Crystal; Symmetry; System; Theory; Remark; Result
ordered Mg0.5Zn0.5Se; #115; Sc_Mg, ordered alloy, elemental reference states for all atomic chemical potentials; HSE06 hybrid DFT; "a lower state may be missing; a hybrid suits this metal reservoir poorly; not checked against measurements"; "formation energy for E_F in the middle of the band gap -0.85 eV; favoured charge state with the Fermi energy at the middle of the band gap 1 e; charge-state +1 formation energy (E_F at the VB maximum) -2.32 eV"
Ga7AlAs8; F-43m; Ag on Ga's site, an ordered alloy, on the 24g site with 4 As neighbours at a mean 2.46 Å, with the pure elements as reservoirs; HSE06 hybrid DFT; not checked against measurements; "formation energy for E_F in the middle of the band gap 2.40 eV; favoured charge state with the Fermi energy at the middle of the band gap -1 e; charge-state 0 formation energy (E_F at the VB maximum) 2.80 eV; charge-state -1 formation energy (E_F at the VB maximum) 3.14 eV; charge-state -2 formation energy (E_F at the VB maximum) 3.91 eV"
cristobalite-like GeSe2; I-42d; interstitial Ni, with the pure elements as reservoirs; rev-vdW-DF2 with HSE06 band edges; "a lower state may be missing; not checked against measurements"; "formation energy for E_F in the middle of the band gap 0.31 eV; favoured charge state with the Fermi energy at the middle of the band gap 0.00 e"
ordered AlSb0.75As0.25; #215; Pd_i, ordered alloy, elemental reference states for all atomic chemical potentials; r2SCAN+rVV10 with HSE06 band edges; "a lower state may be missing; not checked against measurements"; "formation energy for E_F in the middle of the band gap 0.39 eV; favoured charge state with the Fermi energy at the middle of the band gap 0.00 e"